DFT results

With r2SCAN+rVV10, we obtain for polar o-Hf<sub>0.5</sub>Zr<sub>0.5</sub>O<sub>2</sub>(001) (space group Pca2_1) between TaN(001) electrodes in short circuit (8 cation planes thick, ordered alloy, rock-salt TaN strained to fit the film, abrupt single-domain model, polarization counted from cubic fluorite, at the interface that the polarization points away from) (remark: not checked against measurements; the electrode is strained by up to 6.9%; the film reconstructed here) an areal density of contacts from the film's Zr to the electrode's N of 1.9 per nm², a shortest length of contacts from the film's Zr to the electrode's N of 2.34 Å, a mean length of contacts from the film's Zr to the electrode's N of 2.34 Å, an areal density of contacts from the film's Hf to the electrode's Ta of 13.3 per nm², a shortest length of contacts from the film's Hf to the electrode's Ta of 3.20 Å and a mean length of contacts from the film's Hf to the electrode's Ta of 3.53 Å.